Within RPBE on rescaled PBEsol geometries, the ledge along [001] on the (110)-oriented surface of Ta in Im-3m, No. 229 (one atomic layer in height, derived from (320) without reconstruction, steps separated by terraces of width 11.6 Å) (remark: the same calculation in r2SCAN+rVV10 missed its lab check) is found to have a step energy per repeat unit along the edge of 386 meV and an E_step per unit length of 115.7 meV/Å.

The reaction Si-CH3 + H2 → Si-H + CH4 of one molecule with one Si-CH3 bond in Si22C22O33H66 supercell representing low-k OSG (SiCOH) with one terminal methyl per Si (attack at the Si of one SiO3C1 unit, 1.84 Å bond taken as typical, leaving C attached to 3 H and 1 Si at 111°, 111° and 111° to this bond) was studied in r²SCAN+rVV10 (remark: the glass is a bond-switching model), where its ZPE correction to the energy of the unreacted molecule next to the bond (relative to the free gas and bare glass) equals 0.03 eV and its zero-point contribution to the reaction energy (referenced to the isolated molecule and the empty glass, by-product in the gas phase) equals 0.19 eV.

A C atom (in CH3; bonded to 3 H, and to Al of the surface) of reacted AlMe3 (split into C2H6Al (on F) and CH3 (on Al)) on Al2O3 (amorphous, 7.2 surface F per nm²) (surface concentration Γ = 0.90 nm⁻²) was studied in PBEsol ΔSCF on r²SCAN+rVV10 geometries (remark: not checked against measurements; one small patch, and a learned potential made the glass; the surface is metastable, as it has a lower form; other products may be lower), where its ΔE_B(C 1s) relative to gaseous Me3Al (reference C bound to 3 H and Al) equals 0.31 eV.

Within transition-state theory on r²SCAN+rVV10, TiCl4 adsorbed on a full inhibitor layer of butanethiol (bound by BuSH → C4H9S* + ½ H2; 5.7 per nm²), less one molecule per cell, on clean Ru(0001) (surface cell area 1.57 nm², p = 10 Pa) (remark: not checked against measurements; each molecule is taken to wait as the bound ion; it binds more strongly between the inhibitors; the adsorbed precursor is ionized, so this holds only at about one per cell; with estimated vibrations) is found to have a log10(equilibrium coverage) of the molecularly adsorbed species at 250 °C, as a fraction of sites and with reactions neglected of -2.7.

An O atom (bonded to 2 In and 1 Ga; 3.45 Å from the defect) at interstitial H (charge -1; as H on metal; nearest metals Zn at 1.8 Å, In at 1.9 Å, Zn at 2.7 Å, Ga at 2.7 Å and In at 2.8 Å) in low-density a-InGaZnO4 model with ρ = 5.24 g·cm⁻³ was studied in r2SCAN (remark: such values missed their lab check; a learned potential made the glass; usually not the lowest form at this charge; includes a lasting rearrangement of the glass), where its ¹⁷O C_Q equals 5.48 MHz and its η (EFG) equals 0.36.

Within PBEsol, randomly distributed O interstitials in TiSi2 in Fddd, No. 70 (concentration of 6.2 per 100 host sites) (remark: the interstitials may not be on their most stable site) is found to have a typical O–O NN distance of 4.22 Å, a typical nearest-neighbor distance from O to Ti of 2.20 Å, a typical nearest-neighbor distance from O to Si of 1.70 Å, a typical Ti–Ti NN distance of 3.17 Å, a typical nearest-neighbor distance from Ti to Si of 2.53 Å and a typical Si–Si NN distance of 2.49 Å.

Within r2SCAN, In substituting for Rh at the unstable stacking fault for 1/6[11-2] slip on (111) in Rh in Fm-3m, No. 225 is found to have a Bader charge of In at the site nearest the fault plane of 0.79 e, a nearest-neighbor distance of In on the site nearest the fault plane of 2.688 Å, a Bader charge of In far from the fault of 0.81 e, a d_NN(In) far from the fault of 2.729 Å and a V_rel (far from the fault) of 5.3 Å³.

Within ωB97M-V//PBE0-D3(BJ), the gas-phase reaction PH2(SMe) → PH + MeSH (remark: not checked against measurements; the saddle lies below the separated products; the products need a change of spin) is found to have a ΔH‡ (298 K), one step of 224.8 kJ mol⁻¹, an activation Gibbs energy ΔG‡ at 298 K and 1 bar for a single step of 223 kJ mol⁻¹, an activation Gibbs energy ΔG‡ at 500 K and 1 bar for a single step of 222 kJ mol⁻¹ and an activation Gibbs energy ΔG‡ at 700 K and 1 bar for a single step of 221 kJ mol⁻¹.

Within r²SCAN+rVV10//rev-vdW-DF2, adsorbed NH2 + adsorbed O → adsorbed NH + adsorbed OH on Si-terminated Mo3Si(110) (remark: the same calculation in rev-vdW-DF2 missed its lab check; a lower minimum lies just before the saddle) is found to have an activation barrier with respect to the separately adsorbed reactants of 0.63 eV.

Within r2SCAN, polar orthorhombic (Pca21) Hf0.5Zr0.5O2 with La on 6.25% of the cation sites and F on 3.12% of the anion sites (fully relaxed at zero stress, one Hf15Zr15La2O62F2 special quasirandom structure, uniform switching path that exchanges the polar and spacer layers) (remark: not checked against measurements; another path to the same state is lower) is found to have a barrier height for polarization switching of 61.3 meV per formula unit.

O-site vacancy in amorphous quaternary In–Ga–Zn–O, In:Ga:Zn = 3:1:1 (number of atoms: 168, sample index: 3) was studied in HSE06 (relaxed in HSE06) (remark: a learned potential made the glass; not checked against measurements; the RPA puts such levels lower in energy), where its trap depth below E_C of the (+2/0) level, with the energetically preferred site taken for each charge equals -0.19 eV.

A Ga-on-Si substitution in low quartz (SiO2) (q = -1) was studied in r2SCAN (remark: such values missed their lab check), where its O 1s ΔBE (initial state, defective minus perfect crystal, 4-atom average at 1.8 Å from the defect center) equals -1.93 eV, its O 1s ΔBE (initial state, defective minus perfect crystal, 4-atom average at 3.5 Å from the defect center) equals -0.88 eV, its O 1s ΔBE (initial state, defective minus perfect crystal, 2-atom average at 3.6 Å from the defect center) equals -0.72 eV and its initial-state shift in O 1s core-electron binding energy (ΔCEBE) from its perfect-crystal value, for a single atom 4.0 Å from the defect center equals -0.89 eV.